Simulation summary

Al(acac)(CH3)2 adsorbed on Al-terminated θ-CuAl2(001), acac: acetylacetonate by rev-vdW-DF2 => nearest-neighbour C_ads–Al_surf distance 2.14 angstrom, nearest-neighbour O_ads–Al_surf distance 1.89 angstrom, Al–C bond distance in the adsorbate 1.97 angstrom, longest C–C bond in the adsorbed species 1.53 angstrom, largest Al-O bond length inside the adsorbate 1.92 angstrom, largest C-O bond length inside the adsorbate 1.49 angstrom